Simulation summary

At the r2SCAN level, NiRuTaSi₃ (Cm) shows a unit cell dimension a of 6.817 Å, a b lattice parameter of 3.933 Å, a cell length c of 7.116 Å, a mass density of 7.807 g/cm³, a nearest-neighbor distance averaged over all atoms of 2.418 Å and a mean bond length at the Ta site for 10-fold coordination of 2.678 Å. According to r2SCAN, Al at the Ga position (AlGa) in GaNi₂GeO₆ (R3) (1 in 4) has a unit cell dimension a of 4.923 Å, a cell length c of 13.30 Å, an average nearest-neighbor distance at the 6-coordinate dopant site of 1.945 Å and a ΔV/V (per-atom volumes) of -0.771 %. According to PBEsol, BiFeO₄ (I4₁md) has an elastic stiffness coefficient c13 of 92.62 GPa, an elastic stiffness coefficient c33 of 374.3 GPa, an elastic stiffness coefficient c44 of 48.04 GPa, a largest atomic spin magnetic moment of 2.553 Bohr magnetons, a ν (Hill average) of 0.345 and a polycrystalline longitudinal sound velocity of 4.665 km/s. At the r2SCAN+D3(BJ) level, the ordered Mg₀.₅Zn₀.₅Se₀.₇₅Te₀.₂₅ (010) surface (Cm) (10.4 Å film) shows a surface energy γ of 0.56 J m⁻².